| Compound | Space group | Case | Theory | Remark | Result |
|---|---|---|---|---|---|
| ordered WSe1.5S0.5 | R3m | start: r²SCAN | G₀W₀@r²SCAN | - | least direct gap by G0W0 from r2SCAN 1.97 eV; excess of the least direct gap over the band gap by G0W0 from r2SCAN 0.28 eV |
| Mg3Pd4Si | P4/mmm | - | r2SCAN | - | net moment 0.0 μB/atom |
| C2N3Sc8 | C2/m | interstitial He atom (He_i) | r2SCAN | in a cell of 13 atoms | binding energy of one added He atom -1.79 eV; volume that one added He atom takes up 4.6 Å³ |
| CaPdGe3 | Pm-3n | - | PBEsol | - | net moment 0.0 μB/atom |
| beta-sulfur trioxide | P2_1/c | ion: H, by: interstitial, directions: 3 | a search for hops corrected in HSE06 (with a learned potential, which alone relaxed some or all structures) | - | migration barrier for interstitial H in all three directions, by HSE06 0.91 eV |
| Mn3Ni3O16V4 | C2 | - | r²SCAN+U | - | density 4.54 g/cm³; energy above competing phases 2 meV/atom |
| Bi2La2Mg3NiO24Sr4Ta4 | P-1 | - | r2SCAN | - | net moment 0.0 μB/atom |
| HgPdTe18Zn17 | Pmn2_1 | - | r2SCAN | - | density 5.87 g/cm³; energy above competing phases 36 meV/atom |
| LiGdCu8Mg2Si4Te4Se12 | Pm | - | HSEsol | - | density 5.23 g/cm³; energy above competing phases 43 meV/atom |
| La2NSb | P4/nmm | - | HSE06 | - | calculated band gap 0.1 eV |
| In3AlO6 | R-3 | gap: HSE06, wavelength: 589, thickness: 500 | an independent-particle absorption spectrum (r²SCAN, shifted to HSE06's gap) | - | calculated height of the onset of absorption above the band gap 0.54 eV; refractive index at 589 nm 1.97; birefringence at 589 nm 0.016 |
| Ag6AuF36Mn5 | P-1 | - | r²SCAN+U | - | shear modulus 15 GPa; Young's modulus 39 GPa |
| ordered Na0.5Li0.5Zn2Ta2F15 | P2/c | - | r2SCAN | - | density 4.62 g/cm³; cohesive energy 4.85 eV/atom |
| AgBaFPo | P4/nmm | interstitial H atom (H_i) | the study of a defect (r²SCAN+rVV10, against HSE06's band edges) | - | defect's formation energy in mid-gap, under the growth that favours it 2.19 eV; formation energy of interstitial H⁺ at the valence-band top 1.35 eV |
| GaHfSe3 | P-3m1 | - | r²SCANh | - | calculated least direct gap 2.10 eV; calculated band gap with spin-orbit coupling 1.18 eV; density 6.16 g/cm³; energy above competing phases 2 meV/atom |
| B2C6Ta7 | P-3m1 | - | r2SCAN | - | bulk modulus 336 GPa |
| InKS2(100) surface | I4/mcm | against: water | HSE06, as a correction to r²SCAN+rVV10 | - | ionisation energy by HSE06 6.75 eV; electron affinity by HSE06 3.37 eV |
| AsO5Ta | Pnma | neutral missing O atom (v_O), μ_O at the O-rich limit | r2SCAN | - | defect formation energy 2.3 eV |
| Co2Ni3U | R3m | Cu at infinite dilution | r2SCAN | - | heat of solution of Cu -0.13 eV; heat of solution of Cu at saturation -0.08 eV; change of volume by one atom of Cu 0.5 Å³; excess of the heat at saturation over that from the element 0.05 eV |
| HgSe | Pm-3n | - | r²SCAN+rVV10 | - | net moment 0.0 μB/atom |
| Cu5InSe8Si2 | P1 | start: HSE06, carriers: electrons | G₀W₀@HSE06 | - | electron mass by G0W0, in the lightest direction 0.14 mₑ; electron mass by G0W0, in the heaviest direction 0.18 mₑ; assured density-of-states mass of the electrons by G0W0 0.15 mₑ; complexity factor of the electrons by G0W0 0.9; assured complexity factor of the electrons by G0W0 0.9 |
| Ni2V2O7 | C2/m | - | r²SCAN+rVV10 | - | largest atomic moment 1.62 μB; magnetisation 0.00 T; lead of parallel spins over the best other order -4 meV per magnetic atom |
| F18Na3Sr2Th3 | I-43m | - | r2SCAN | - | volume 15 Å³/atom |
| Ge5H4O12 | P-1 | - | HSE06 | - | calculated least direct gap 4.12 eV |
| Al8Ge10Tc9 | Cm | - | r2SCAN | - | bulk modulus 187 GPa |
| Y7Co8O24 | Cm | - | r2SCAN | - | volume 11 Å³/atom |
| Gd3Al5O12 | Ia-3d | - | r²SCAN+rVV10 | - | volume 11 Å³/atom |
| B4CaNi4(100) surface | P4_2/n | NM calculation | r2SCAN | - | surface energy 1.3 J/m2 |
| CsLiO | Pnma | - | HSE06 | - | energy of formation -1.3 eV/atom |
| Cd2SiTe4 | I-4 | - | r²SCAN+rVV10 | - | density 5.61 g/cm³; energy above competing phases 0 meV/atom; cohesive energy 2.83 eV/atom |
| ordered K0.25Na0.75(11-20) surface | P6_3/mmc | - | r2SCAN | - | surface energy 0.2 J/m2 |
| CsSc6Te8 | Pmma | - | r2SCAN | - | density 4.87 g/cm³; energy above competing phases 52 meV/atom; cohesive energy 4.26 eV/atom; states at Fermi level 0.47 per eV per atom |